{"compound": "amorphous SiO2 with 4.1 Si-CH3 per nm²", "system": "C atom (in C2H6Ga; bonded to 3 H and Ga; one of 2 alike) of reacted GaMe3 (split into C2H6Ga (on O) and CH3 (on Si)), coverage 0.69 per nm²", "method": "r²SCAN ΔSCF on r²SCAN+rVV10 geometries", "remark": "its lab check passed, but had no case like this; one small patch, and a learned potential made the glass; other products may be lower", "core-level C 1s binding energy (from the vacuum level of the adsorbate-free surface, calibrated to one measured line) [eV]": 289.41}
{"compound": "bare Ru(0001) surface", "system": "C atom (in C4H10NSi; bonded to 2 H, N and C; one of 2 alike) of reacted SiH3(NEt2) (split into C4H10NSi (on Ru) and 3 × H (on Ru)), coverage 0.99 per nm²", "method": "r²SCAN ΔSCF on r²SCAN+rVV10 geometries", "remark": "its lab check passed, but had no case like this; other products may be lower", "core-level C 1s binding energy (from the Fermi level, calibrated to one measured line) [eV]": 285.36}